Computed values

When Ca₂LaCu (space group P4mm, tetragonal) is calculated with r2SCAN meta-GGA, the lattice constant a is 3.656 Å and the lattice constant c is 9.688 Å.
We ran r2SCAN meta-GGA on HfFeIrGa (space group F-43m, cubic) and found that its lattice constant a is 6.149 Å.
When a (11-20) film of LaZrPd2Sb2 (about 9 Å thick (on the ordered crystal's own axes)) is calculated with GGA-PBEsol, the lattice constant a is 7.288 Å, the lattice constant b is 7.894 Å, the mean distance to the nearest neighbour is 2.748 Å and the height between the outermost atoms is 7.290 Å.
We ran r2SCAN meta-GGA on LaPdNi₃B (space group P6/mmm, hexagonal) and found that its lattice constant a is 5.165 Å and its lattice constant c is 7.153 Å.
We ran r2SCAN meta-GGA on a Si atom occupying an As lattice site (next to 4 Al) in GaAl₂As₃ (space group P6₃mc, hexagonal) (1/24 substitution) and found that its lattice constant a is 3.998 Å, its lattice constant c is 19.83 Å, its mean distance from the doped site to its 4 nearest neighbours is 2.440 Å and its change in volume per atom is 0.100 %.
We ran GGA-PBEsol on a film with its surfaces parallel to the (100) planes of Mn₂Hg₅ (with a thickness of about 10 Å) and found that its lattice constant a is 2.921 Å, its lattice constant b is 9.695 Å, its mean distance to the nearest neighbour is 2.808 Å and its height between the outermost atoms is 9.146 Å.
When Sc₁₄HfTi (space group Amm2, orthorhombic) is calculated with r2SCAN meta-GGA, the lattice constant a is 10.26 Å, the lattice constant b is 6.561 Å and the lattice constant c is 11.44 Å.
When a Pd atom occupying a Pt lattice site (next to 8 Fe, 1 Ni and 3 Pt) in Fe₃Co₂Pt₄Ni (space group Pmm2, orthorhombic) (1/16 substitution) is calculated with GGA-PBEsol, the lattice constant a is 2.647 Å, the lattice constant b is 3.661 Å, the lattice constant c is 13.15 Å, the mean distance from the doped site to its 12 nearest neighbours is 2.636 Å and the change in volume per atom is -0.082 %.
We ran r2SCAN+rVV10 on a Se atom occupying a Cl lattice site in CrFCl₂ (space group Immm, orthorhombic) (1/16 substitution) and found that its lattice constant a is 3.370 Å, its lattice constant b is 3.810 Å, its lattice constant c is 11.78 Å, its mean distance from the doped site to its 2 nearest neighbours is 2.457 Å and its change in volume per atom is 1.073 %.
When substitutional Y in bcc gold (1/32 substitution) is calculated with r2SCAN meta-GGA, the lattice constant a is 3.295 Å, the mean distance from the doped site to its 8 nearest neighbours is 2.931 Å and the change in volume per atom is 1.566 %.
We ran r2SCAN meta-GGA on In₂GaAlAs₄ (space group P3m1, trigonal) and found that its lattice constant a is 4.153 Å and its lattice constant c is 13.71 Å.
When Y2ScZr3N6 (space group C2/m) is calculated with r2SCAN meta-GGA, the lattice constant a is 5.701 Å, the lattice constant b is 9.876 Å and the lattice constant c is 5.737 Å.
We ran r2SCAN+D3(BJ) on Mo₃SnS₅Se₃ (space group P3m1, trigonal) and found that its lattice constant a is 3.323 Å and its lattice constant c is 25.02 Å.
We ran r2SCAN meta-GGA on HfZr₃Ti₄N₄ (space group Pm, monoclinic) and found that its lattice constant a is 5.165 Å, its lattice constant b is 3.162 Å and its lattice constant c is 10.38 Å.
When a Zn atom occupying a Ga lattice site in MnGa₂SbO₈ (space group Cmmm, orthorhombic) (1/4 substitution) is calculated with r2SCAN meta-GGA, the lattice constant a is 6.338 Å, the lattice constant b is 6.503 Å, the lattice constant c is 5.987 Å, the mean distance from the doped site to its 6 nearest neighbours is 2.015 Å and the change in volume per atom is 0.871 %.
We ran r2SCAN meta-GGA on a Si atom occupying an Al lattice site (site 3 of 7) in CuAl₃ (space group P-3m1, trigonal) (8.33% Si-doped) and found that its lattice constant a is 2.799 Å, its lattice constant c is 34.21 Å, its mean distance from the doped site to its 12 nearest neighbours is 2.757 Å and its change in volume per atom is -1.027 %.